Compound, Space group, Case, Theory, Remark, Result
amorphous SiO2 surface with an OH density of 4.1 nm⁻², -, "reaction Ru(acac)2(CO)2 → Ru(acac)2(CO)* + CO (Ru(acac)2(CO)2 = bis(acetylacetonato)dicarbonylruthenium) at a full inhibitor layer of bis(dimethylamino)dimethylsilane (bound by SiMe2(NMe2)2 + H* → SiC4H12N* + C2H7N; 2.1 per nm²), 1.45 nm² cell", r2SCAN+rVV10, one patch of a glass that a learned potential made; the slab has a lower form, Ru–O distance between the reacting atoms in the transition state 3.54 Å; Ru–C distance between the reacting atoms in the transition state 2.99 Å
dissociation of (CH3)3CN* into CH3C(CH2)(CH3)N* and H* on the Si-terminated (112) surface of tetragonal MoSi2 precovered with 16.9 Si/nm², -, 1.24 nm² cell, rev-vdW-DF2, the layer has a lower arrangement that the search missed; the surface itself rearranges; counts from the reactant's rearranged layer, length of the breaking C-H bond in the transition state 1.79 Å; modulus of the imaginary harmonic frequency of the transition structure on a rigid slab 998 1/cm; net atomic Bader charges summed over the adsorbate in the transition state -1.83 e; ΔE_ZPE‡ for the forward reaction -0.18 eV
gas-phase reaction AlMe3(C2H4) → AlMe3 + C2H4, -, -, ωB97M-V//PBE0-D3(BJ), this method missed its lab check; a ligand is only loosely held, "bond dissociation enthalpy (BDE) at 298 K 32.4 kJ mol⁻¹; free energy change ΔG for the reaction at 298 K, 1 bar -10 kJ mol⁻¹; free energy change ΔG for the reaction at 500 K, 1 bar -37 kJ mol⁻¹; free energy change ΔG for the reaction at 700 K, 1 bar -63 kJ mol⁻¹"
Si(100)-(2×1) with F-saturated dimers (1 F on each dimer Si), -, "one impact of a neutral 25 eV Ar atom, incident along the normal, on a line that passes 1.28 Å from F 1.5 Å above the top and 1.26 Å from Si at the top, slab at 0 K", RPBE on r2SCAN geometries, "not checked against measurements; one trajectory, not a mean", residual energy change ΔE (relaxed slab and departed species at rest minus unperturbed slab and free projectile) 1.95 eV
gaseous Co(SiCl3)(CO)3, -, name: tricarbonyl(trichlorosilyl)cobalt, ωB97M-V//ωB97X-D3(BJ), -, electronic energy of the triplet state with respect to the singlet state 0.16 eV
the gas-phase ion-pair formation e⁻ + HfCp(OMe)2 → Hf(OMe)2⁺ + Cp⁻ + e⁻, -, -, r2SCAN-D4//ωB97X-D3(BJ), not checked against measurements, 0 K thermochemical limit for the reaction 8.56 eV
clean TiN(100) surface, -, "reaction Mo(NtBu)2(NMe2)2 → Mo(NtBu)2(NMe2)* + NMe2* (Mo(NtBu)2(NMe2)2 = bis(tert-butylimido)bis(dimethylamido)molybdenum) at a full inhibitor layer of aniline (bound by aniline → C6H6N* + ½ H2; 4.5 per nm²), less one molecule per cell,, 1.78 nm² cell", rev-vdW-DF2//r2SCAN+rVV10, "not checked against measurements; other bonds change too; the inhibitors move aside, over an unknown barrier", "reaction energy to the adsorbed products, relative to the separated reactants 0.71 eV"
decomposition of surface-bound WHBr to surface-bound WBr and hydrogen adatom on W(110), -, -, RPBE//rev-vdW-DF2, this method puts whole depositions too far uphill, ΔE_rxn (species adsorbed separately) -0.05 eV
fragmentation of adsorbed SiH3SiH2SiH2 into SiH2SiH2 and SiH3 adspecies on Si-terminated Mo5Si3(110), -, -, harmonic transition-state theory on RPBE//rev-vdW-DF2, -, log10 of the backward rate constant in site⁻¹ s⁻¹ at 300 °C and unit coverages -0.3
reaction of the silicon oxynitride model cluster Si(NHSiH3)2(OH)-OSiH3 with aqueous OH⁻ to break the Si–O bond, -, "3 further explicit waters, etchant at 1 mol/L, associative path", PBE0-D3(BJ)/SMD//B3LYP-D4, this method missed its lab check, "relative Gibbs energy of the pre-reactive complex (25 °C, separated reactants as zero) -1.3 kJ mol⁻¹; Gibbs energy of activation Δ‡G for TS1 measured from the isolated reactants (formation of the Si-O bond, 25 °C) 43.3 kJ mol⁻¹; ΔG(separated reactants → intermediate adduct) at 25 °C 10.5 kJ mol⁻¹; ΔG of TS2 vs. separated reactants (Si–O cleavage, 25 °C) 40.7 kJ mol⁻¹; free energy of the product complex with respect to the isolated reactants at 25 °C -8.1 kJ mol⁻¹"
alpha-aluminum(III) oxide, -, "complex of N on the O site and C on the O site, charge +2, spin 1/2, about C1 symmetry, nucleus: O with 1 C at 1.49 Å and 3 Al at 1.87 to 2.09 Å, 1.49 Å from the atom with the most spin", r2SCAN on HSE06 geometries, -, ¹⁷O quadrupole coupling constant -7.60 MHz; net unpaired spin inside the atomic Voronoi polyhedron 0.053 electrons
cubic Sn3Y, -, -, RPBE, not checked against measurements, (ħω_p)² 51.4 eV²
N vacancy near the interface of SiO2 on Si3N4, -, "5.8 Å into the amorphous Si3N4 from interface 1, at a site bonded to 3 Si, Fermi level at the VBM of amorphous Si3N4, against N2 molecules", DFT (r2SCAN), one site in one model; includes a wider rearrangement of the stack; not checked against measurements, defect formation energy E_f for q = +1 1.43 eV; defect formation energy E_f for q = 0 2.90 eV; defect formation energy E_f for q = -3 11.49 eV
decomposition of adsorbed SiHOC(CH3)(CHC(CH3)(O)) to adsorbed SiOC(CH3)(CHC(CH3)(O)) and adsorbed H on the Ru/Si-terminated (110) face of RuSi in the CsCl structure, -, -, optB88-vdW//rev-vdW-DF2, the same calculation in rev-vdW-DF2 missed its lab check, forward activation barrier from the adsorbed reactant 0.97 eV
"asymmetric Σ23 high-angle grain boundary of bcc Mo, (5 -14 3)/(-5 -13 6), 40.5°, hosting an O interstitial", -, "site ranked 82 of 86 from the most stable by a learned potential, 0.66 solute atoms per nm²", DFT (r2SCAN), -, closest O-Mo approach 1.97 Å; net Bader charge of the O solute atom -1.28 e; volume of the Voronoi polyhedron around the O solute 9.8 Å3
the reaction Ta(HF)(NH)F2* → Ta(NH)F2* + HF* on N-terminated ε-TaN(10-11), -, -, harmonic transition-state theory on r2SCAN+rVV10//rev-vdW-DF2, the same calculation in rev-vdW-DF2 missed its lab check on barriers; freeing the products takes more than this barrier; a reactant or product has no intact minimum, log10 of the forward rate constant in s⁻¹ at 200 °C 10.0; log10 of the forward rate constant in s⁻¹ at 300 °C 10.4; log10 of the forward rate constant in s⁻¹ at 400 °C 10.8
an isolated pair of neutral Li and Tl atoms, -, "lowest electronic state found, relative to the separate atoms", scalar-relativistic CCSD(T), "not checked against measurements; lacks spin-orbit coupling, which matters here", V(r = 1.3 Å) 12.91 eV; V(r = 1.4 Å) 8.937 eV; V(r = 1.5 Å) 6.194 eV; V(r = 1.6 Å) 4.276 eV; V(r = 1.8 Å) 1.988 eV; V(r = 2 Å) 0.765 eV
AlH(OSiH3) + H⁺ + 2e⁻ channel in the electron ionization of gas-phase AlH2(OSiH3), -, -, CCSD(T)//ωB97X-D3(BJ), not checked against measurements, 0 K thermochemical limit for the reaction 17.21 eV
EtOH adsorbed on bare β-Ga2O3(010), -, "coverage 0.73 per nm², intact", r2SCAN+rVV10, "the surface is metastable, as it has a lower form", "adsorption-induced deformation energy of the surface 0.35 eV; adsorbate strain energy (distortion/interaction analysis) 0.23 eV; interaction energy of the deformed adsorbate and surface -2.60 eV; ΔE_c,nl on adsorption (nonlocal dispersion term) -0.27 eV"
a-InGaZnO4 at a low density of 5.53 g/cm³, -, "Zn atom (neighbours O at 1.85, 1.97 and 2.02 Å; nearest metal Zn at 2.97 Å; 4.24 Å from the defect) at an O vacancy holding one H (charge 0; as H on metal; the missing O was bonded to 1 In and 2 Ga; nearest metals Ga at 1.7 Å, In at 2.3 Å, Ga at 2.5 Å, Ga at 3.5 Å and Zn at 3.6 Å)", DFT (r2SCAN), a learned potential made the glass; it may ionize in a larger cell; this form is never the stable one in HSE06, s-like net spin within the atom's PAW radius 0.027 electrons; p-projected spin density integrated over the atomic PAW sphere 0.031 electrons; atomic d spin population ρ_d within the PAW radius 0.012 electrons
aqueous equilibrium [WO3(OH)]⁻ + C2H4O2 + H2O ⇌ [WO2(C2H3O2)(OH)2(H2O)]⁻, -, "ligand, in any protonation state: acetate", r2SCAN-D4/SMD//B3LYP-D4 with no outer waters, "not checked against measurements, and ωB97M-V/SMD's mean absolute error on binding constants is 8.1 log units", log_10 K (25 °C) 0.6
amorphous In-Ga oxide (In:Ga = 1:1), -, "O atom (bonded to 1 In and 2 Ga; 3.30 Å from the defect) at an O vacancy (charge +2; the missing O was bonded to 4 In; nearest metals In at 2.1 Å, In at 2.2 Å, In at 2.5 Å, In at 2.7 Å and Ga at 3.7 Å)", HSE06 on r2SCAN geometries, such values missed their lab check; a learned potential made the glass, ¹⁷O C_Q 6.57 MHz
cubic diindium trioxide, -, "O vacancy, charge +1, spin 1/2, about C1 symmetry, nucleus: In with 5 O at 2.11 to 2.16 Å, 4.06 Å from the atom with the most spin", hybrid DFT (HSE06), probably depends on the cell's size; the isotropic part lacks core polarization, indium-115 isotropic HFC constant 688 MHz; axial hyperfine parameter b for indium-115 (with A∥ = a + 2b) 14.1 MHz
"Ga2Se3 (monolayer, structure type α-In2Se3)", -, "at -4% biaxial strain, relaxed from a polar start, fourfold metal below and sixfold above", PBEsol with spin-orbit coupling, not checked against measurements, VBM vs. upper vacuum level (at 0.23 of Γ→M) -5.606 eV; lowest conduction-band energy referred to the vacuum above (at 0.96 of the way from the zone centre to M) -4.767 eV
ferroelectric orthorhombic zirconium(IV) oxide, -, Sn on the Zr site, G0W0 from r2SCAN + r2SCAN relaxation energies, the host's gap may be too narrow; the carriers probably lie mostly on the host's atoms; not converged with the cell's size; not checked against measurements, (0/-2) CTL above the VBM 4.42 eV
"In-Ga-Zn oxide (amorphous, 1:3:2 metal atomic ratio)", -, "O atom (neighbours Zn at 1.90 Å (which has 4 O), Ga at 1.91 Å (4 O), Ga at 1.93 Å (4 O); 1.77 Å from the defect) at an O vacancy (charge +1; the missing O was bonded to 2 Ga and 1 Zn; nearest metals Ga at 1.7 Å, Ga at 1.7 Å, Zn at 2.6 Å, Ga at 3.3 Å and Zn at 3.5 Å)", LAK on r2SCAN geometries, not checked against measurements; a learned potential made the glass; this form is never the stable one in HSE06, one-third of the trace of the ¹⁷O hyperfine tensor -91.0 MHz; smallest-magnitude principal value of the ¹⁷O hyperfine tensor -80.0 MHz; principal value of A(¹⁷O) with the second-largest magnitude -80.0 MHz; largest-magnitude principal component of the oxygen-17 hyperfine interaction -113 MHz
HfO2 in the tetragonal P42/nmc phase with 6.25% silicon substitution on the cation sublattice, -, "clamped to the polar phase's (001) plane at -1% biaxial strain, in its own lowest orientation, one quasi-random Hf30Si2O64 cell", HSE06 on r2SCAN+rVV10 geometries, "the same calculation in r2SCAN+rVV10 missed its lab check; the tetragonal cell is distorted, and is tetragonal only on average", ΔE relative to the polar Pca2_1 film -17.0 meV per formula unit
"HNMe2 adsorbed on AlN(0001), with NH2 on three in four of the top Al atoms and NH3 on the rest", -, "coverage 1.00 per nm², intact", r2SCAN+rVV10, the slab has an unscreened polarization field, sum of the net atomic Bader charges over the adsorbate 0.03 e; VL shift upon adsorption -0.41 eV
AlOs, "Pm-3m, cubic", Cl interstitial, RPBE, not checked against measurements; may not be converged with the cell's size, "relative formation energy of Cl (most stable site = 0) under extreme Os-rich conditions, at which a native defect forms at no energy cost 2.25 eV; relative formation energy of Cl (most stable site = 0) under extreme Al-rich conditions, at which a native defect forms at no energy cost 3.23 eV; relative formation energy of Cl (most stable site = 0) at chemical potentials midway between the two limits 2.74 eV"
acid hydrolysis of the Si–O bond in the SiO2 cluster model Si(OSiH3)2F-OSiH3 by aqueous H3O⁺, -, "3 further explicit waters, etchant at 1 mol/L, associative path", ωB97M-V/C-PCM//B3LYP-D4, "this method missed its lab check; probably too high, as the hydronium must stay beside the bond", "overall free-energy barrier ΔG‡ (25 °C, largest climb from the reactants or any earlier minimum) 108.8 kJ mol⁻¹; lg(k/s⁻¹) per bond from Eyring theory at 25 °C and c(etchant) = 1 mol/L -6.3"
Ge-doped polar orthorhombic ZrO2 (Pca2₁) with Ge on 6.25% of cation sites, -, "(111) film at -1% biaxial strain, one quasi-random Zr30Ge2O64 cell, lowest unconstrained path found for polarization reversal in 32 formula units", HSE06 on r2SCAN+rVV10 geometries, not checked against measurements; the path passes a structure below both polar states, energy barrier for polarization reversal 0.6 meV per formula unit
Hf in place of one Ti atom 2.2 Å below the Ti(0001) surface, -, -, rev-vdW-DF2, "this method missed its lab check on pure metals; magnetic, but relaxed without spin", energy to replace one titanium atom with hafnium using the elemental solids as reservoirs 0.20 eV